DFT results

Formula & Space group & Theory & Result \\
\hline
ordered TiS$_{0.5}$Se$_{1.25}$Te$_{0.25}$ & P3m1, No. 156 & rev-vdW-DF2 & formation energy -1.2 eV/atom \\
lutetium niobate & I4$_{1}$/amd, No. 141 & r²SCAN & volume 14 Å³/atom \\